First-principles data

r2SCAN+rVV10, for its lowest face predicts that AlBeZr₃C₄ (space group R3m, #160) has a surface energy of 1.99 J/m² and a work function of 3.27 eV.
r2SCAN gives GeSiO(PO4)2 (space group P1) a net magnetic moment of 0.00 μB/atom.
r2SCAN gives BaCaSn2Te2O12 (space group P312) a lattice thermal conductivity in its best direction at 300 K by the Boltzmann equation in r2SCAN of 6.69 W/(m K).
HSE06 predicts that GeSi2N4 (space group P21/m) has a strength of the strongest infrared line in HSE06 of 2288 km/mol per formula unit, a strength per volume of all the infrared lines in HSE06 of 111.99 km/mol per Å³, a share of the strongest infrared line in the strength of all, in HSE06 of 27 % and a highest vibration at Γ, without the longitudinal shift, in HSE06 of 1047 cm⁻¹.